[PBEsol] PbBi2HfO6 (lead bismuth hafnium oxide) (R3, rhombohedral): static relative permittivity = 45.0